1. Rb2Li4SbBi (Pmm2), neutral Rb vacancy defect (site 2 of 2), 32-atom cell, from the pure elements: WC (remark: doubtful: it includes the strain energy of another functional's geometry) ΔE_f 1.99 eV
2. Fe3Co2Pt3Ni4 (Pm), neutral Pt vacancy defect (next to 3 Co, 4 Fe, 1 Ni and 4 Pt), 24-atom cell, from the pure elements: HSE06 (remark: doubtful: it includes the strain energy of another functional's geometry) ΔE_f 1.63 eV
3. Cs2BaSn2Te4 (C2/m), neutral interstitial H atom, 27-atom cell, from the pure elements: HSE06 (remark: doubtful: it includes the strain energy of another functional's geometry) ΔE_f 1.24 eV
4. Na3GaI4 (I4/mmm), neutral Ga-on-Na antisite defect (site 1 of 2), 32-atom cell, from the pure elements: PBEsol ΔE_f 1.98 eV